Computed values

Crystal & Space group & Method & Remark & Result \\
\hline
BaSrBiVO6 & R3 & PET-OMat-S (machine-learned potential) & doubtful: the cell is unstable against strain in DFT & elastic constant C11 141.7 GPa; elastic constant C12 67.05 GPa; elastic constant C13 28.76 GPa; elastic constant C33 86.13 GPa; elastic constant C44 3.96 GPa \\
VRh & Pm$\bar{3}$m, No. 221 & optPBE-vdW & doubtful: the cell is unstable against strain in DFT & elastic constant C11 146.3 GPa; elastic constant C12 228.7 GPa; elastic constant C44 84.89 GPa \\